DFT results

Compound, Space group, System, Theory, Remark, Result
Mo (molybdenum), "Im3̄m, #229", Pd on Mo's site at the coherent twin boundary on (112), r2SCAN, not checked against measurements, "E_seg at the site nearest the fault plane, negative for binding -0.464 eV; segregation energy at the lowest-energy site near the fault (negative = bound) -0.548 eV"
Si (silicon), "Fd3̄m, #227", "Sn on Si's site at the intrinsic stacking fault on (111), q = 0", r2SCAN (VASP), not checked against measurements, "E_seg at the site nearest the fault plane, negative for binding -0.071 eV; change in fault energy per 1% of sites, estimated for a dilute random solid solution -0.9 mJ/m²"
Al (aluminum), "Fm3̄m, #225", Pt on Al's site at the intrinsic stacking fault on (111), r2SCAN (VASP), not checked against measurements, "E_seg at the site nearest the fault plane, negative for binding 0.058 eV; segregation energy at the lowest-energy site near the fault (negative = bound) -0.054 eV"
GaP, F-43m, "Sn on P's site at the intrinsic stacking fault on (111), charge -1", PBEsol on rescaled r2SCAN geometries (VASP), not checked against measurements; uncertain by about 0.005 eV from the potential step across the fault, "dopant segregation energy at the site closest to the fault plane, taken from the side of the polar fault with the lower dopant energy, negative values meaning segregation is favored -0.035 eV"